DFT results

Task: estimate the r²SCAN result for Al_i at the Si-terminated core of the 30° Shockley partial of a basal-plane dislocation in SiC in P63mc (4H polytype, Burgers vector 1/3⟨1-100⟩, line along ⟨11-20⟩, glide plane (0001), core structure: glide set, with its core atoms paired along the line, one defect per 12.3 Å of line) (remark: this method missed its lab check in Si).
Answer: E_b to the dislocation (q = +3, E_b > 0 attractive) 1.35 eV, E_b to the dislocation (q = +2, E_b > 0 attractive) 1.70 eV and E_b to the dislocation (q = +1, E_b > 0 attractive) 2.08 eV

Q: What does HSE06 on r2SCAN geometries give for Mn substituting for Al at the Al-core 60° perfect dislocation in AlAs in F-43m (Burgers vector 1/2⟨110⟩, line along ⟨110⟩, glide plane (111), core structure: glide set, with a 5/7 ring and a single period, one defect per 16.1 Å of line) (remark: the same calculation in r2SCAN missed its lab check in Si; includes the potential of a charged line, which depends on the cell)?
A: The E_b to the dislocation (q = -1, E_b > 0 attractive) is 0.66 eV.

Task: estimate the HSE06 on r2SCAN geometries result for interstitial He in the core of the full 60° dislocation of Si in Fd-3m (Burgers vector 1/2⟨110⟩, line along ⟨110⟩, glide plane (111), core structure: glide set, with a 5/7 ring and its core atoms paired along the line, one defect per 15.4 Å of line) (remark: the same calculation in r2SCAN missed its lab check).
Answer: defect–dislocation binding energy at E_F = E_V + 0.23 eV, positive for attraction 0.76 eV and defect–dislocation binding energy at E_F = E_V + 0.73 eV, positive for attraction 0.76 eV

Task: estimate the HSE06 on r2SCAN geometries result for substitutional Ca on the Al site at a pure-edge threading dislocation (b = a) in AlN in P63mc (Burgers vector 1/3⟨11-20⟩, line along [0001], glide plane (1-100), core structure: 4 ring, one defect per 10.0 Å of line) (remark: the same calculation in r2SCAN missed its lab check in Si; the clean core has a lower form, which was corrected for).
Answer: E_b to the dislocation (q = -1, E_b > 0 attractive) 3.61 eV and E_b to the dislocation (q = 0, E_b > 0 attractive) 3.63 eV

Q: What does HSE06 on r2SCAN geometries give for P-site Ge at the 30° B-core Shockley partial in BP in F-43m (Burgers vector 1/6⟨112⟩, line along ⟨110⟩, glide plane (111), core structure: glide set, with its core atoms paired along the line, one defect per 12.8 Å of line) (remark: the same calculation in r2SCAN missed its lab check in Si; includes the potential of a charged line, which depends on the cell)?
A: The defect–dislocation binding energy at E_F = E_V + 0.16 eV, positive for attraction is 0.60 eV and the defect–dislocation binding energy at E_F = E_V + 1.69 eV, positive for attraction is 0.16 eV.

Q: What does HSE06 on r2SCAN geometries give for Zn substituting for Ge at an undissociated screw dislocation in Ge in Fd-3m (Burgers vector 1/2⟨110⟩, line along ⟨110⟩, core structure: glide set, reconstructed with a double period, one defect per 16.1 Å of line) (remark: the same calculation in r2SCAN missed its lab check in Si; an electronic state is unsure)?
A: The defect–dislocation binding energy at E_F = E_V + 0.17 eV, positive for attraction is 0.58 eV and the defect–dislocation binding energy at E_F = E_V + 0.42 eV, positive for attraction is 0.40 eV.

Task: estimate the HSE06 on r2SCAN geometries result for substitutional Ni on the Ga site at a pure-edge threading dislocation (b = a) in GaN in P63mc (Burgers vector 1/3⟨11-20⟩, line along [0001], glide plane (1-100), core structure: 8 ring, one defect per 10.4 Å of line) (remark: the same calculation in r2SCAN missed its lab check in Si; the clean core has a lower form, which was corrected for).
Answer: defect–dislocation binding energy at E_F = E_V + 0.65 eV, positive for attraction 0.90 eV and defect–dislocation binding energy at E_F = E_V + 2.84 eV, positive for attraction 1.06 eV

Task: estimate the dielectric-dependent r2SCAN hybrid on r2SCAN geometries result for Ge substituting for As at an undissociated screw dislocation in GaAs in F-43m (Burgers vector 1/2⟨110⟩, line along ⟨110⟩, core structure: glide set, reconstructed with a double period, one defect per 16.0 Å of line) (remark: the same calculation in r2SCAN missed its lab check in Si).
Answer: E_b to the dislocation (q = -1, E_b > 0 attractive) 0.54 eV

Q: What does r²SCAN give for H_i at the interstitial-type Frank partial in C in Fd-3m (Burgers vector 1/3⟨111⟩, line along ⟨110⟩, fault plane (111), core structure: 5/7 ring, with every atom fourfold, one defect per 10.1 Å of line) (remark: this method missed its lab check in Si)?
A: The defect–dislocation binding energy at E_F = E_V + 0.14 eV, positive for attraction is 3.16 eV and the defect–dislocation binding energy at E_F = E_V + 3.3 eV, positive for attraction is 4.72 eV.

Q: What does HSE06 on r2SCAN geometries give for O on P's site at the Ga core of the Lomer edge dislocation in GaP in F-43m (Burgers vector 1/2⟨110⟩, line along ⟨110⟩, glide plane (001), core structure: 5/7 ring, one defect per 15.4 Å of line) (remark: the same calculation in r2SCAN missed its lab check in Si; includes the potential of a charged line, which depends on the cell; the crystal between the cell's cores is strongly sheared)?
A: The E_b to the dislocation (q = +1, E_b > 0 attractive) is 1.90 eV.

Task: estimate the r2SCAN on PBEsol geometries result for substitutional Os on the Ta site at the 1/2⟨111⟩ edge dislocation in Ta in Im-3m (1/2⟨111⟩(110) slip system, dislocation line along ⟨112⟩, one defect every 8.0 Å along the dislocation) (remark: this method missed its lab check).
Answer: segregation energy to the dislocation, sign chosen so that positive means attraction 0.11 eV

Q: What does dielectric-dependent r2SCAN hybrid on r2SCAN geometries give for Cd substituting for Ga at the Ga core of a 30° Shockley partial in GaSb in F-43m (Burgers vector 1/6⟨112⟩, line along ⟨110⟩, glide plane (111), core structure: glide set, with its core atoms paired along the line, one defect per 17.3 Å of line) (remark: the same calculation in r2SCAN missed its lab check in Si; includes the potential of a charged line, which depends on the cell; an electronic state is unsure)?
A: The E_b to the dislocation (q = -1, E_b > 0 attractive) is 0.18 eV.

Task: estimate the RPBE on PBEsol geometries result for 1/2⟨111⟩ edge dislocation with an O interstitial in Nb in Im-3m (1/2⟨111⟩(110) slip system, dislocation line along ⟨112⟩, one defect every 8.0 Å along the dislocation) (remark: the same calculation in r2SCAN missed its lab check in other metals).
Answer: segregation energy to the dislocation, sign chosen so that positive means attraction 0.22 eV